| Compound | Space group | Case | Theory | Remark | Result | measured |
|---|---|---|---|---|---|---|
| tetragonal SrCu$_{2}$O$_{2}$ | No. 141 | - | PBEsol | - | theoretical band gap 1.8 eV | band gap 3.2 eV (p-type) |
| tetragonal Na$_{2}$LiAsSe$_{4}$ | No. 82 | - | CAM-B3LYP | - | theoretical smallest direct gap 4.741 eV | - |
| trigonal LiInP | No. 164 | - | PBEsol | doubtful | static dielectric constant 16 | - |
| monoclinic FeTaSe$_{3}$ | No. 11 | - | HSE06+D3(BJ) | not the ground state | formation energy -0.7 eV per atom | - |
| cubic ZrFeIrIn | No. 216 | on the lattice of TiFeIrIn | r²SCAN | - | magnetic moment 0.0 μB per atom | - |
| tetragonal RuPt$_{2}$Zn | No. 123 | - | r²SCAN | - | density 16.05 g/cm³; mean distance to the nearest neighbour 2.696 Å; lattice constant a 3.813 Å; lattice constant c 3.962 Å; mean distance from the Ru site to its 12 nearest neighbours 2.731 Å | - |
| tetragonal SrCaHf$_{2}$N$_{4}$ | No. 99 | -0.8% biaxial strain in the (001) plane | PET-OMAD-S (machine-learned potential) | - | volume 16 Å³ per atom | - |
| Au2Tl2I3Br5 | P1 | +1.5% biaxial strain in the (001) plane | r2SCAN+rVV10 | - | theoretical smallest direct gap 0.797 eV | - |
| rhombohedral Zr$_{2}$Ti$_{3}$Al | No. 166 | - | PBEsol | - | lowest optical phonon at the zone centre (negative if imaginary) -126.6 cm⁻¹ | - |
| trigonal LaZrCo$_{2}$Si$_{2}$ | No. 164 | -1% biaxial strain in the (0001) plane | HSE12s+SOC | - | volume 18 Å³ per atom | - |
| EuMg$_{2}$As$_{2}$ | No. 164 | -1.5% (0001) biaxial strain | LDA | - | magnetic moment 1.4 μB per atom | - |
| tetragonal Mg$_{3}$ZnO$_{4}$ | No. 129 | - | PBEsol | without LO-TO splitting | highest zone-center phonon 658 cm⁻¹ | - |
| tetragonal YRu$_{2}$SiP | No. 107 | - | LDA | doubtful: it includes the strain energy of another functional's geometry | formation energy -1.1 eV per atom | - |
| trigonal BaLaAg$_{2}$Sn$_{2}$ | No. 164 | - | PBEsol | - | phonon-limited resistivity at 300 K 46 μΩ cm | - |
| As3GaN4 | P3m1 | - | PBEsol | - | volume 14 Å³ per atom | - |
| trigonal Mo$_{2}$Ru$_{3}$Ni | No. 156 | - | PET-OMat-S (machine-learned potential) | - | volume 14 Å³ per atom | - |